DFT results

Task: estimate the r2SCAN+rVV10 result for Ag<sub>5</sub>SnSe<sub>6</sub> (space group C2/m).
Answer: density of states within about 0.4 eV of the Fermi energy 0.423 states/eV per atom

Q: What does HSEsol give for Sc<sub>4</sub>CP<sub>2</sub>(100) surface (space group Pbam) (12.9 Å slab) (remark: doubtful: it includes the strain energy of another functional's geometry)?
A: The γ<sub>surf</sub> is 1.80 J/m^2.

Task: estimate the PBEsol+SOC result for CuNb<sub>2</sub>O<sub>6</sub>(100) surface (space group P-1) (3.6 Å slab) (remark: not the ground state).
Answer: highest spin moment of any atom 0.574 μ_B and maximum absolute local orbital moment 0.099 μ_B

Q: What does PET-OMat-S+D3(BJ) (machine-learned potential) give for Na<sub>3</sub>LiC<sub>4</sub>N<sub>4</sub> (space group Pm) (remark: doubtful: it relaxed to a cell whose proportions differ from the given one's by over 8%)?
A: The maximum zone-centre vibrational frequency of the computational cell is 2138 cm-1 and the energy of mixing ΔE<sub>mix</sub> (reference states: LiCN and NaCN, both in space group Pnma) is 8.011 meV atom⁻¹.